{"formula": "amorphous InGaZnO4 of low density (5.24 g/cm³)", "case": "O atom (bonded to 2 In, 1 Ga and 1 Zn; to 2 In and 1 Zn without the defect; 3.58 Å from the defect) at interstitial H (charge +1; as a hydroxyl; nearest metals Zn at 2.4 Å, Zn at 2.4 Å, In at 2.7 Å, In at 2.7 Å and In at 2.7 Å)", "xc": "HSE06 on r²SCAN geometries", "remark": "such values missed their lab check; a learned potential made the glass; the sign means little, as η is near 1", "quadrupole coupling C_Q of ¹⁷O [MHz]": -2.98}
{"formula": "a-In–Ga–Zn–O with cation ratio In:Ga:Zn = 1:1:4", "case": "O atom (bonded to 4 Zn; 3.93 Å from the defect) at an O vacancy holding two H (charge +2; as one H on metal and a hydroxyl; the missing O was bonded to 1 In and 3 Zn; nearest metals Zn at 1.9 Å, Zn at 2.0 Å, Zn at 2.4 Å, In at 2.6 Å and Ga at 3.1 Å)", "xc": "LAK on r²SCAN geometries", "remark": "such values missed their lab check; a learned potential made the glass", "quadrupole coupling C_Q of ¹⁷O [MHz]": 2.59}
{"formula": "amorphous In-Ga-Zn oxide (In:Ga:Zn = 1:3:6)", "case": "O atom (bonded to 4 Zn; 3.28 Å from the defect) at interstitial H (charge +1; as a hydroxyl; nearest metals Zn at 2.5 Å, Zn at 2.5 Å, In at 2.7 Å, Ga at 2.9 Å and Zn at 3.0 Å)", "xc": "LAK on r²SCAN geometries", "remark": "such values missed their lab check; a learned potential made the glass; the structure isn't a minimum in HSE06", "quadrupole coupling C_Q of ¹⁷O [MHz]": -2.37}
{"formula": "a-In–Ga–Zn–O with cation ratio In:Ga:Zn = 1:3:2", "case": "O atom (bonded to 3 Ga; 2.90 Å from the defect) at interstitial H (charge -1; as H on metal; nearest metals Zn at 1.7 Å, Zn at 1.7 Å, Ga at 2.8 Å, Ga at 3.0 Å and Ga at 3.4 Å)", "xc": "HSE06 on r²SCAN geometries", "remark": "such values missed their lab check; a learned potential made the glass; usually not the lowest form at this charge", "quadrupole coupling C_Q of ¹⁷O [MHz]": 5.71}